DFT results

BaIrF₆ (R-3m, #166) (+0.75% biaxial strain in the (11-20) plane) was studied in r2SCAN meta-GGA (remark: doubtful: the cells may be in different spin or electronic states, so their differences needn't come from the stated change), where its maximum site-projected spin moment equals 0.596 μB, its strain-induced change in total energy equals -14.77 meV per atom and its mean in-plane normal stress in the tension-positive convention equals 0.295 GPa.

Within LDA+U, CuScBiCrO₆ (Cm, #8) is found to have a maximum site-projected spin moment of 2.264 μB.

Within HISS, AgCuAsO₄ (I-4, #82) (+4.5% shear strain between [100] and [001]) is found to have a maximum site-projected spin moment of 0.823 μB, a strain-induced change in total energy of 1.820 meV per atom and a shear stress σs of 0.913 GPa.

Within HSE06 hybrid DFT, K₂FeGeTe₄ (I-42m, #121) (-0.5% uniaxial strain along [001]) (remark: doubtful: the cell isn't fully relaxed) is found to have a maximum site-projected spin moment of 3.574 μB, a strain-induced change in total energy of -0.054 meV per atom and a uniaxial stress σ (positive in tension) of -0.190 GPa.

Within HSEsol, Ba₂V₃O₉ (P2₁, #4) (+0.75% uniaxial strain along [001]) is found to have a maximum site-projected spin moment of 0.772 μB.

TiVSn₂O₈ (Immm, #71) was studied in PBEsol+SOC, where its maximum site-projected spin moment equals 0.958 μB and its largest orbital moment magnitude on any atom equals 0.034 μB.

BaRuAsO₆ (P312, #149) was studied in HSE06 hybrid DFT (remark: not the ground state), where its maximum site-projected spin moment equals 1.795 μB.

Within r²SCAN+rVV10, Mo₂OF₈ (C2/m, #12) (remark: doubtful: two programs disagree under rVV10) is found to have a maximum site-projected spin moment of 0.600 μB.